Simulation summary

Within r2SCAN, the (101̄1) surface plane of delafossite CuRhO₂ (R3̄m) (terminated by half a plane of Cu over O, from the bulk band edges) is found to have an ionization potential (IP) of 5.8 eV. Within r2SCAN+rVV10, UOBr2 (Cm) is found to have a net magnetic moment μ of 0.5 Bohr magnetons per atom. Within r2SCAN, a substitutionally disordered alloy of Rh₁.₅In₀.₅O₃ (R3̄c) is found to have a formation energy per atom of -1.1 eV per atom. Within HSE06, a vacancy on the lanthanum sublattice in tetragonal SrLaGaO₄ (strontium lanthanum gallate) (I4mm) is found to have an E(3+/+) - E_VBM of 0.19 eV, an E_CBM - E(3+/+) of 4.59 eV, an E(+/0) - E_VBM of 0.70 eV and an E_CBM - E(+/0) of 4.09 eV.